Computed values

Within optB88-vdW//rev-vdW-DF2, the C2/CoAl(110) adsorption system (Al/Co-terminated, 14.3 Al/nm² preadsorbed) (0.91 nm² cell) (remark: the same calculation in rev-vdW-DF2 missed its lab check on clean surfaces; an adsorbed state may be short-lived; the program warned about an electronic state) is found to have a change in adsorption energy from the clean surface (positive if weaker) of 0.25 eV.
the elementary step Ru(cyclo[C(CH2CH2)CHCHCHCH])* → Ru* + cyclo[C(CH2CH2)CHCHCHCH]* over RuAl(110) with mixed Al/Ru termination was studied in rev-vdW-DF2 (remark: this method missed its lab check; the saddle has no imaginary mode on a rigid slab; a much lower path may exist; DFT didn't follow the whole path), where its activation barrier from the adsorbed reactant equals 1.47 eV.
The etch step *GaF2 + F2(g) → *GaF2-F + F (on 1 P), where F is shared with Ga (F2 splitting its F-F bond; once the site has reacted with 2 F2) on bare (110) surface of GaP (1.25 nm² cell) was studied in r2SCAN+rVV10 (remark: its k-points omit Γ, so the gap may be too wide), where its highest occupied level of the slab (before the step, relative to vacuum) equals -6.63 eV and its lowest unoccupied level of the slab (before the step, relative to vacuum) equals -4.75 eV.
Within HSE06 (relaxed in HSE06), substitutional F on the O site in amorphous Ga-Zn-O (Ga:Zn = 1:5) (at an O site originally bonded to Ga at 1.80 Å, Ga at 1.82 Å, Zn at 1.96 Å) (remark: a learned potential made the glass; not checked against measurements; one site in one model; one of its charges may have a lower form; the ion has left its site, so it's more like an interstitial near a neutral vacancy; includes a lasting rearrangement of the glass) is found to have a transition level below conduction band (+1/-1) of -0.62 eV.
2H-MoS2 (P63/mmc) with O on 6.25% of the S sites (2.3×10²¹ cm⁻³) (bulk layered crystal, periodic array of neutral dopants, at the undoped r2SCAN+rVV10 lattice, no spin-orbit coupling) was studied in TASK on r2SCAN+rVV10 geometries (remark: not checked against measurements), where its shift on doping of the lowest level into which the conduction band edge splits equals 0.038 eV, its spectral weight of the lowest level into which the conduction band edge splits equals 68 %, its shift on doping of the second-lowest level into which the conduction band edge splits equals 0.187 eV and its spectral weight of the second-lowest level into which the conduction band edge splits equals 25 %.
Within PBEsol ΔSCF on r2SCAN+rVV10 geometries, a surface Cu atom (bonded to 8 Cu, and to Ti of the adsorbate; level with the adsorbate-free surface's top heavy atom; one of 3 alike) beside the adsorbed product of the step Ti(NMe2)4 → Ti(NMe2)3* + NMe2* on Cu(100) (clean surface) (coverage 0.99 per nm²) (remark: its lab check passed, but had no case like this; the product may have lower forms) is found to have a core-level Cu 2p3/2 binding energy (from the Fermi level, calibrated to one measured line) of 932.65 eV and a core-level Cu 2p3/2 binding-energy shift (relative to the substrate's own line) of -0.16 eV.
The reaction O-H* + InMe3 → O-InMe2* + CH4 (first ligand exchange) on α-cristobalite SiO2(101) with 2.4 OSiMe3 and 2.4 OH per nm² (1.63 nm² cell) was studied in transition-state theory on HSE06-D3(BJ)//r2SCAN+rVV10 with a CCSD(T) cluster correction (remark: r2SCAN+rVV10 missed its lab check on barriers), where its log10 of the rate of crossing the barrier in s⁻¹ (from the gas at 1 Torr, per free site, 100 °C) equals -3.1, its log10 of the rate of crossing the barrier in s⁻¹ (from the gas at 1 Torr, per free site, 200 °C) equals -2.6, its log10 of the rate of crossing the barrier in s⁻¹ (from the gas at 1 Torr, per free site, 300 °C) equals -2.3, its log10 of the rate of crossing the barrier in s⁻¹ (from the gas at 1 Torr, per free site, 400 °C) equals -2.0, its log10 of the rate constant of crossing the barrier in s⁻¹ (from the adsorbed state, 100 °C) equals 1.5 and its log10 of the rate constant of crossing the barrier in s⁻¹ (from the adsorbed state, 200 °C) equals 3.8.
An O atom (of a hydroxyl; neighbours Zn at 2.03 Å (which has 4 O), In at 2.16 Å (5 O), In at 2.41 Å (6 O); H at 1.019 Å; 1.02 Å from the defect) at interstitial H (charge +1; as a hydroxyl; nearest metals Zn at 2.4 Å, Zn at 2.4 Å, In at 2.7 Å, In at 2.8 Å and In at 2.8 Å) in amorphous In-Ga-Zn oxide (In:Ga:Zn = 2:1:3) was studied in LAK with a full core hole on r2SCAN geometries (remark: such values missed their lab check; a learned potential made the glass), where its shift of the onset of the O K-edge absorption (relative to the same atom without the defect) equals 1.70 eV and its shift of the centroid of the O K-edge absorption (relative to the same atom without the defect) equals 1.43 eV.